First-principles data

crystal	case	functional	remark	bond length N-C [Å]	bond length N-Si [Å]	hydrogen-bond length from H to its acceptor (accepted from O) [Å]	height above the adsorbate-free surface's top heavy atom [Å]
amorphous SiO₂ with a surface OH density of 4.1 nm⁻²	N atom (in C6H16NSi; bonded to 2 C and Si; accepting an H bond from O) of the adsorbed product of the step O-H* + SiMe3(NEt2) → O-SiMe2(NEt2)* + CH4, θ = 0.69 nm⁻²	r²SCAN+rVV10	one small patch, and a learned potential made the glass; the surface is metastable, as it has a lower form; the product may have lower forms	1.48	1.76	1.75	0.4